Computed values

According to DFT (r2SCAN), SrNi2As2 (I4/mmm) has an E_form of -0.73 eV per atom.

According to r2SCAN+rVV10 with HSE06 band edges, Si incorporated on the Al sublattice (Si(Al)) in GaAlSb2 (I-42d) (Δμ at the growth limit of lowest defect ΔHf) has a formation energy with the Fermi level at midgap of 0.89 eV.

According to DFT (r2SCAN), the (010) perovskite YRuO3 surface (outermost layer O, subsurface Ru, from the bulk band edges) has an E_vac − E_VBM of 5.20 eV.

At the DFT (r2SCAN) level, the (0001) AgCuAl2O4 surface (P-6m2) (outermost layer half a plane of Ag, subsurface O) shows a surface energy σ of 1.68 J m⁻².

According to DFT (r2SCAN), Hf(i) migration in β-Ga2O3 (C2/m) (net charge +4) (remark: In r2SCAN a form with the displaced host atom further from the guest, or the host further rearranged, lies up to 0.4 eV below the lowest compact form) has a migration barrier along [0 0 1] of 1.18 eV, an upper bound on the migration barrier in the (1 0 0) plane of 1.95 eV and a three-dimensional diffusion barrier (upper limit) of 2.17 eV.

At the DFT (r2SCAN) level, the (001) Cu2CdGeSe2S2 surface (C2) (outermost layer half a plane of Cd, subsurface Se) shows a surface energy σ of 0.52 J m⁻².

According to DFT (r2SCAN), the (001) Rb3Au7 surface (Cmmm) (outermost layer half a plane of Rb2Au, subsurface 2 Au) has a work function φ of 2.83 eV.

According to hybrid DFT (HSE06), the (110) Sc3SbO7 surface (C2221) (outermost layer half a plane of O, subsurface O, O, 2 Sc, 2 Sc, O, O, 2 O and 2 O, from the bulk band edges) has an electron affinity χ of 2.68 eV.

At the r2SCAN+rVV10 with HSE06 band edges level, Li incorporated on the Cd sublattice (Li(Cd)) in AgCuCdSnSe4 (I-4) (Δμ at the growth limit of lowest defect ΔHf) shows a ΔEf(q = 0) with the Fermi energy at the VBM of 0.59 eV and a ΔEf(q = -1) with the Fermi energy at the VBM of 0.62 eV.

At the r2SCAN+rVV10 with HSE06 band edges level, an In vacancy (V(In)) in InGaS3 (Cmc21) (remark: further charges may be stable) shows a (3+/2+) thermodynamic transition level above the valence band edge of 0.23 eV, a (3+/2+) thermodynamic transition level below the conduction band edge of 2.54 eV, a (2+/+) thermodynamic transition level above the valence band edge of 0.35 eV, a (2+/+) thermodynamic transition level below the conduction band edge of 2.42 eV, a (+/−) thermodynamic transition level above the valence band edge of 1.32 eV and a (+/−) thermodynamic transition level below the conduction band edge of 1.45 eV.

According to r2SCAN+rVV10 with HSE06 band edges, F incorporated on the S sublattice (F(S)) in Sr4Se3S (R-3m) (Δμ at the growth limit of lowest defect ΔHf) (remark: further charges may be stable) has a formation energy with the Fermi level at midgap of -0.14 eV.

According to hybrid DFT (HSE06), interstitial H in Ca4As3 (Pbam) has a (+/−) thermodynamic transition level above the valence band edge of 0.83 eV and a (+/−) thermodynamic transition level below the conduction band edge of 0.30 eV.